Calculated properties

We ran hybrid DFT (HSE06) on Si substituting for As in TaAs in I41md (1 in 18) (remark: doubtful) and found that its energy of substitution is 0.69 eV.